Br3 Ca1 K1 (R-3, No. 148), (10-11) surface, film thickness 12.5 Å by HSE12 => calculated lowest direct bandgap 5.596 eV
Ag1 K1 Se1 (P4/nmm, No. 129), (100) surface, film thickness 4.4 Å by TM => calculated lowest direct bandgap 0.645 eV
Hf4S7Se (Cm), sheet, 2 layers by HSE06+D3(BJ) => calculated lowest direct bandgap 1.852 eV, hole effective mass mh* harmonically averaged over directions 0.254 m₀
As1 In3 S3 (Cm, No. 8), (010) surface, film thickness 10.1 Å by HSE03 => calculated lowest direct bandgap 1.855 eV